When the (1 0 0) surface plane of CuIrS2 (copper iridium sulfide) in C2/m (11.7 Å film) is calculated with HSE06, the surface energy is 0.81 J/m2. When the (0 1 0) surface plane of Co-Pd-Ni compound Co3PdNi6 in P21/m (5.2 Å film) is calculated with PBEsol, the surface energy is 2.62 J/m2. We ran r2SCAN on the (11-20) surface of PtPdNi2 in R3m (6.7 Å film) and found that its surface energy is 1.96 J/m2. When the (0 1 0) surface plane of Ta-W-Mo compound TaW2Mo in Imm2 (4.5 Å film) is calculated with PBEsol, the surface energy is 3.24 J/m2. We ran HSE06 on the (100) surface of Mg4AgCu in I422 (9.7 Å film) (remark: doubtful: it includes the strain energy of another functional's geometry) and found that its surface energy is 0.99 J/m2. We ran SevenNet-l3i5 (machine-learned potential) on the (0001) surface of Ir2CoAl4 in R-3m (19.9 Å film) and found that its surface energy is 1.14 J/m2. When the (1 1 0) surface plane of Ti-V-Ru-Sn compound TiVRuSn in F-43m (8.9 Å film) is calculated with HSE12s (remark: doubtful: it includes the strain energy of another functional's geometry), the surface energy is 2.13 J/m2. We ran LDA on the (0 0 1) surface plane of AgAuTe (silver gold telluride) in C2/m (22.2 Å film) (remark: doubtful: it includes the strain energy of another functional's geometry) and found that its surface energy is 0.56 J/m2. We ran HSE06 on the (11-20) surface of Mg3Hf2 in R-3m (9.5 Å film) (remark: doubtful: it includes the strain energy of another functional's geometry) and found that its surface energy is 1.33 J/m2. We ran r²SCAN+D3(BJ) on the (1 0 0) surface plane of AuAsO4 in I-4 (12.1 Å film) and found that its surface energy is 0.60 J/m2. When the (0 1 0) surface plane of Sr2AuN (strontium gold nitride) in P21/m (7.8 Å film) is calculated with LDA (remark: doubtful: it includes the strain energy of another functional's geometry), the surface energy is 0.62 J/m2. We ran r2SCAN on the (10-10) surface plane of D019 SnNi3 (9.1 Å film) and found that its surface energy is 1.46 J/m2. When the (1 0 0) surface plane of La4InTe3 (lanthanum indium telluride) in I4/mmm (16.0 Å film) is calculated with rMS-RPBEl (remark: doubtful: it includes the strain energy of another functional's geometry), the surface energy is 0.42 J/m2. When the (1 0 0) surface plane of BaCaGe (barium calcium germanide) in Pnma (17.0 Å film) is calculated with LDA (remark: doubtful: it includes the strain energy of another functional's geometry), the surface energy is 0.91 J/m2. We ran PET-MAD-S 1.6 (machine-learned potential) on the (110) surface of W2Rh3Zn in P4/mmm (7.8 Å film) and found that its surface energy is 2.85 J/m2. When the (11-20) surface plane of 15R-zinc sulfide in R3m (7.6 Å film) is calculated with r2SCAN, the surface energy is 0.52 J/m2. We ran AM05 on the (100) surface of K2CdSbH in P21/m (14.1 Å film) (remark: doubtful: it includes the strain energy of another functional's geometry) and found that its surface energy is 0.17 J/m2. We ran LDA on the (10-11) surface plane of Zr3O2 (zirconium oxide) in R-3c (13.8 Å film) (remark: doubtful: it includes the strain energy of another functional's geometry) and found that its surface energy is 1.99 J/m2. When the (0 1 0) surface plane of ZrCoSi (zirconium cobalt silicide) in Pnma (7.6 Å film) is calculated with LDA (remark: doubtful: it includes the strain energy of another functional's geometry), the surface energy is 2.78 J/m2. We ran HISS on the (1 0 0) surface plane of Nb2Ti3C5 (niobium titanium carbide) in C2/m (13.3 Å film) (remark: doubtful: it includes the strain energy of another functional's geometry) and found that its surface energy is 4.16 J/m2. We ran PBEsol on the (1 1 0) surface plane of Sc-Ru-Ni compound Sc2RuNi in P4/mmm (11.2 Å film) and found that its surface energy is 1.95 J/m2. We ran PBEsol on the (0 1 0) surface plane of orthorhombic SnPd2 (6.5 Å film) and found that its surface energy is 1.29 J/m2. We ran HSE12 on the (0 1 0) surface plane of Sr-Au-In compound Sr2AuIn3 in Cm (4.9 Å film) (remark: doubtful: it includes the strain energy of another functional's geometry) and found that its surface energy is 0.73 J/m2. We ran PBEsol on the (100) surface of CaMg2Cu4 in I4/mcm (7.7 Å film) and found that its surface energy is 1.07 J/m2.